* InTa4GeN2 [P-6m2, No. 187]: PBEsol elastic constant C33 318.4 GPa, elastic constant C44 129.1 GPa, Poisson's ratio from the Hill-averaged bulk and shear moduli 0.317, longitudinal sound speed in the polycrystalline material 4.871 km/s, polycrystalline shear wave velocity 2.522 km/s, θ_D from the mean sound velocity 345.4 K
* ordered CdS0.25Te0.75 [I-42m, No. 121]: HSE06 elastic constant C33 55.93 GPa, elastic constant C44 21.83 GPa, maximum zone-centre phonon frequency ω_max of the modelled cell 248.6 cm-1, Poisson's ratio from the Hill-averaged bulk and shear moduli 0.340, longitudinal sound speed in the polycrystalline material 3.422 km/s, polycrystalline shear wave velocity 1.684 km/s
* GaSiCN [P3m1]: PBEsol elastic constant C33 484.8 GPa, elastic constant C44 114.0 GPa, Poisson's ratio from the Hill-averaged bulk and shear moduli 0.217, estimated Vickers hardness (empirical correlation) 21.60 GPa, longitudinal sound speed in the polycrystalline material 9.109 km/s, polycrystalline shear wave velocity 5.473 km/s
* NiCu2Al4 [I4/mmm]: PBEsol elastic constant C33 182.4 GPa, elastic constant C44 99.79 GPa, Poisson's ratio from the Hill-averaged bulk and shear moduli 0.271, longitudinal sound speed in the polycrystalline material 6.618 km/s, polycrystalline shear wave velocity 3.712 km/s, θ_D from the mean sound velocity 513.2 K
* InPdAu6 [I4/mmm]: PBEsol elastic constant C33 193.2 GPa, elastic constant C44 39.25 GPa, Poisson's ratio from the Hill-averaged bulk and shear moduli 0.404, longitudinal sound speed in the polycrystalline material 3.497 km/s, polycrystalline shear wave velocity 1.402 km/s, θ_D from the mean sound velocity 183.7 K
* T2-Al2MgC2 [P-3m1, No. 164]: r2SCAN elastic constant C33 247.3 GPa, elastic constant C44 93.27 GPa, Poisson's ratio from the Hill-averaged bulk and shear moduli 0.215, longitudinal sound speed in the polycrystalline material 9.684 km/s, polycrystalline shear wave velocity 5.833 km/s, θ_D from the mean sound velocity 854.5 K
* CaAg2In intermetallic [P4/mmm, No. 123]: vdW-DF-cx elastic constant C33 69.56 GPa, elastic constant C44 31.38 GPa, Poisson's ratio from the Hill-averaged bulk and shear moduli 0.330, longitudinal sound speed in the polycrystalline material 3.553 km/s, polycrystalline shear wave velocity 1.791 km/s, θ_D from the mean sound velocity 213.9 K
* Ti3Mo2Ni [P4/mmm]: PBEsol elastic constant C33 282.8 GPa, elastic constant C44 28.17 GPa, Poisson's ratio from the Hill-averaged bulk and shear moduli 0.398, longitudinal sound speed in the polycrystalline material 5.566 km/s, polycrystalline shear wave velocity 2.288 km/s, θ_D from the mean sound velocity 315.4 K